Simulation summary

PET-MAD-S 1.6 (machine-learned potential) gives Zn4CdIn3Ga4 in I4mm, no. 107 a formation energy per atom of 0.06 eV/atom.